osmium (Os) (space group P63/mmc), K dissolved by RPBE on r2SCAN geometries (remark: the same calculation in r2SCAN missed its lab check on differences between solutes) => equilibrium Ea for diffusion via vacancies, from the ground-state site 4.59 eV
zirconium (Zr) (space group P63/mmc), Bi dissolved by optB86b-vdW on r2SCAN geometries (remark: the same calculation in r2SCAN missed its lab check on differences between solutes) => equilibrium Ea for diffusion via vacancies, from the ground-state site 2.62 eV
titanium (Ti) (space group P63/mmc), Ni dissolved by PBEsol on r2SCAN geometries (remark: the same calculation in r2SCAN missed its lab check on differences between solutes; this route is in doubt) => equilibrium Ea for diffusion via vacancies, from the ground-state site 2.95 eV
W (space group Pm-3n), dissolved Nb by r²SCAN (remark: this method missed its lab check on differences between solutes) => equilibrium Ea for diffusion via vacancies, from the ground-state site 6.88 eV
molybdenum (Mo) (space group Im-3m), Ca dissolved by r²SCAN (remark: this method missed its lab check on differences between solutes) => equilibrium Ea for diffusion via vacancies, from the ground-state site 4.14 eV
columbium (Nb) (space group Im-3m), La dissolved by r²SCAN (remark: this method missed its lab check on differences between solutes) => equilibrium Ea for diffusion via vacancies, from the ground-state site 2.90 eV
Au (space group Fm-3m), dissolved Fe by PBEsol on r2SCAN geometries (remark: the same calculation in r2SCAN missed its lab check on differences between solutes) => equilibrium Ea for diffusion via vacancies, from the ground-state site 1.60 eV
Al (space group Fm-3m), dissolved W by r²SCAN (remark: this method missed its lab check on differences between solutes) => equilibrium Ea for diffusion via vacancies, from the ground-state site 3.43 eV
rhenium (Re) (space group P63/mmc), La dissolved by optB86b-vdW on r2SCAN geometries (remark: the same calculation in r2SCAN missed its lab check on differences between solutes; may not be converged with the cell's size; this route is in doubt) => equilibrium Ea for diffusion via vacancies, from the ground-state site 4.01 eV